Ru(Me-amd)(CO)2 adsorbed on Ru(10-15) precovered with 23.6 B per nm², 1.69 nm² cell, Me-amd: N,N'-dimethylacetamidinate | RPBE//rev-vdW-DF2 (remark: the same calculation in rev-vdW-DF2 missed its lab check on clean surfaces; the search may have missed a lower arrangement of the layer) | energy of formation from Ru(s), CH4(g), NH3(g), H2O(g) and H2(g): 7.32 eV